With LDA on rescaled PBEsol geometries, we obtain for the (7 -1 1) surface of Co in Fm-3m (unreconstructed, vicinal to (100)) (remark: not checked against measurements) a work function of 4.98 eV. With r2SCAN meta-GGA, we obtain for cleavage through a sheet of Hf on Cu sites in the (100) plane of Cu in Fm3̄m, No. 225 (Hf coverage 3.92 atoms nm⁻² or 1 per 4 primitive 1×1 cells, no net cell charge, cleavage through a 1.79 Å interlayer gap, Hf on the relaxed free surface after separation) a work function (of the face with Hf) of 3.85 eV.